First-principles data

compound	case	functional	largest lasting moment of a d shell in the paramagnet [μB]	largest instantaneous moment of a d shell [μB]
Heusler HfCo2Al	neutral hafnium vacancy (V_Hf), periodic cell with 32 atoms	PBEsol+DMFT	0.314	1.445